Simulation summary

crystal  symmetry  case  functional  remark  result
ZnTi2N MAX phase  -  -  LDA  without LO-TO splitting  highest phonon wavenumber at q = 0 (without LO–TO splitting) 656 cm-1
tetragonal Al2CO  P-4m2  (001) in-plane biaxial strain of -2%  PBEsol  without LO-TO splitting  highest phonon wavenumber at q = 0 (without LO–TO splitting) 820 cm-1
cubic Rh7Ti  Fm-3m  -  LDA  -  N(E) within ~0.2 eV of EF 0.823 states/eV per atom
tetragonal Al4NPAs2  P-42m  (001) in-plane biaxial strain of +2%  TM  doubtful: the gap is so narrow that the bands may be crossed or inverted  calculated minimum direct band gap 0.174 eV